DFT results

We ran ωB97M-V//ωB97X-D3(BJ) on the gas-phase dissociation ZnCl2(NCMe)⁻ (in loosely held pieces) → ZnCl(NCMe)⁻ (as loosely held pieces) + Cl (NCMe: acetonitrile) (remark: not checked against measurements) and found that its dissociation energy at 0 K is 3.37 eV. When the gas-phase dissociation BHMeCl⁻ → BHCl + CH3⁻ is calculated with ωB97M-V//ωB97X-D3(BJ) (remark: not checked against measurements; the ion is at best metastable), the dissociation energy at 0 K is 4.22 eV. We ran ωB97M-V//ωB97X-D3(BJ) on the gas-phase dissociation Te(NH2)(NEtMe)⁺ → Te(NH2)⁺ + NEtMe (remark: not checked against measurements; a ground state's spin is unsure; the ion is at best metastable) and found that its dissociation energy at 0 K is 2.80 eV. When the gas-phase dissociation HfMe(OMe)⁺ → Hf(OMe) + CH3⁺ is calculated with ωB97M-V//ωB97X-D3(BJ) (remark: not checked against measurements), the dissociation energy at 0 K is 6.40 eV. When the gas-phase dissociation GeH(NMe2)2⁺ → Ge(NMe2)2 + H⁺ is calculated with ωB97M-V//ωB97X-D3(BJ) (remark: not checked against measurements), the dissociation energy at 0 K is 8.87 eV. We ran ωB97M-V//ωB97X-D3(BJ) on the gas-phase dissociation SiMe3(OAc)⁻ → SiMe3 + OAc⁻ (remark: not checked against measurements; the ion is at best metastable) and found that its dissociation energy at 0 K is 1.24 eV. When gas-phase fragmentation of the AgCl(C$_2$H$_4$)⁻ anion to AgCl⁻ and neutral C$_2$H$_4$ is calculated with ωB97M-V//ωB97X-D3(BJ) (remark: not checked against measurements), the dissociation energy at 0 K is 0.29 eV. When bond cleavage in gaseous WSF$_3$⁻ yielding WSF$_2$⁻ and a neutral F atom is calculated with ωB97M-V//ωB97X-D3(BJ) (remark: not checked against measurements), the dissociation energy at 0 K is 5.49 eV. When the gas-phase dissociation MoCl4(NMe2)⁺ → MoCl3(NMe2) + Cl⁺ is calculated with ωB97M-V//ωB97X-D3(BJ) (remark: not checked against measurements), the dissociation energy at 0 K is 6.63 eV. When the gas-phase dissociation SiCpCl⁺ → SiCp + Cl⁺ is calculated with ωB97M-V//ωB97X-D3(BJ) (remark: not checked against measurements), the dissociation energy at 0 K is 9.51 eV. When the gas-phase dissociation Et2S2⁺ → CH3CHSSCH2CH3 + H⁺ (parent molecule: diethyl disulfide) is calculated with ωB97M-V//ωB97X-D3(BJ) (remark: not checked against measurements), the dissociation energy at 0 K is 9.60 eV. When the gas-phase dissociation BMe2(NHtBu)⁺ → BMe2⁺ + NHtBu is calculated with ωB97M-V//ωB97X-D3(BJ) (remark: not checked against measurements), the dissociation energy at 0 K is 2.84 eV. We ran ωB97M-V//ωB97X-D3(BJ) on the gas-phase dissociation EtNH2⁺ → NHEt + H⁺ (parent molecule: ethylamine) (remark: not checked against measurements) and found that its dissociation energy at 0 K is 8.91 eV. When the breakup of free GaH(PH$_3$)⁺ into the PH$_3$⁺ fragment ion and its neutral partner GaH is calculated with ωB97M-V//ωB97X-D3(BJ) (remark: not checked against measurements), the dissociation energy at 0 K is 2.66 eV. We ran ωB97M-V//ωB97X-D3(BJ) on the gas-phase dissociation WOCl4(AsH3)⁻ → WCl4(AsH3)⁻ + O (remark: not checked against measurements; far from the other functionals) and found that its dissociation energy at 0 K is 6.96 eV. We ran ωB97M-V//ωB97X-D3(BJ) on the gas-phase dissociation BCl3(SMe2)⁺ (in loosely held pieces) → BCl3 + Me2S⁺ (remark: not checked against measurements) and found that its dissociation energy at 0 K is 0.31 eV. When bond cleavage in gaseous InClBr⁻ yielding InBr⁻ and a neutral Cl atom is calculated with ωB97M-V//ωB97X-D3(BJ) (remark: not checked against measurements), the dissociation energy at 0 K is 4.70 eV. We ran ωB97M-V//ωB97X-D3(BJ) on gas-phase elimination of an atomic bromine anion from AsF$_2$Br⁻ to leave AsF$_2$ (remark: not checked against measurements) and found that its dissociation energy at 0 K is 0.97 eV. When gas-phase fragmentation of the V(NH$_2$)$_2$⁻ anion to V(NH$_2$)⁻ and neutral NH$_2$ is calculated with ωB97M-V//ωB97X-D3(BJ) (remark: not checked against measurements; a ground state's spin is unsure; the ion may have a lower form), the dissociation energy at 0 K is 3.35 eV. We ran ωB97M-V//ωB97X-D3(BJ) on the gas-phase dissociation F2⁻ (much stretched) → F⁻ + F (parent molecule: fluorine) (remark: not checked against measurements) and found that its dissociation energy at 0 K is 1.48 eV. When anion bond dissociation (WBr⁻ → Br + W⁻, gas phase) is calculated with ωB97M-V//ωB97X-D3(BJ) (remark: not checked against measurements; includes a large, rough spin-orbit shift; a ground state's spin is unsure), the dissociation energy at 0 K is 4.27 eV. When the gas-phase dissociation InMe(O2CH)⁻ → In(O2CH) + CH3⁻ is calculated with ωB97M-V//ωB97X-D3(BJ) (remark: not checked against measurements), the dissociation energy at 0 K is 2.59 eV. When bond cleavage in gaseous Mo(O)HCl⁻ yielding Mo(O)H⁻ and a neutral Cl atom is calculated with ωB97M-V//ωB97X-D3(BJ) (remark: not checked against measurements; a ground state's spin is unsure), the dissociation energy at 0 K is 5.28 eV. When the gas-phase dissociation ZnMeCl⁺ → ZnMe⁺ + Cl is calculated with ωB97M-V//ωB97X-D3(BJ) (remark: not checked against measurements), the dissociation energy at 0 K is 1.61 eV.